Computed values

With DFT-r2SCAN, we obtain for KBaP in F4̄3m, cubic a volume of 37 Å³ per atom. Calculations on AuCuGa₂O₄ in P6̄m2, hexagonal (at 8 GPa) with MACE-MPA-0 (machine-learned potential) yield a volume of 11 Å³ per atom. Calculations on Pt₂IrZn in Cmmm, orthorhombic with rSCAN yield a volume of 15 Å³ per atom. Calculations on Zr₃IrRh₂Zn₃ in P6̄2m, hexagonal with DFT-r2SCAN yield a volume of 17 Å³ per atom. Calculations on Sc₂SiGeSe₆ in R3, rhombohedral with rVV10 yield a volume of 25 Å³ per atom. With r2SCAN+rVV10, we obtain for Co₂HfGa in P4/mmm, tetragonal a volume of 13 Å³ per atom. Calculations on As₂OSeS in P1, triclinic (-2.4% biaxial strain in the (010) plane) with r2SCAN+D3(BJ) yield a volume of 21 Å³ per atom. Calculations on LaLuCu₂O₂Se₂ in P4mm, tetragonal (+2% biaxial strain in the (100) plane) with MACE-MPA-0 (machine-learned potential) yield a volume of 18 Å³ per atom.